DFT results

Task: estimate the r2SCAN+rVV10 result for the reaction Hf-O-H* + HfCl4 → Hf-O-HfCl3* + HCl (next cycle's ligand exchange; following O-H* + HfCl4 → O-HfCl3* + HCl and then O-HfCl3* + H2O → O-HfCl2(OH)* + HCl and then O-HfCl2(OH)* + H2O → O-HfCl(OH)2* + HCl and then O-HfCl(OH)2* + H2O → O-Hf(OH)3* + HCl; the grafted Hf is bonded to one O and one OH of the surface) on α-cristobalite SiO2(101) surface with a single-silanol density of 4.9 nm⁻² (1.63 nm² cell).
Answer: R(H-Cl) in the transition-state geometry, new bond 1.33 Å, R(Hf-O) in the transition-state geometry, new bond 2.02 Å, d(O–H) at the TS (bond cleaved) 1.76 Å, d(Hf–Cl) at the TS (bond cleaved) 2.75 Å and lower bound on the TS imaginary frequency 185 cm^-1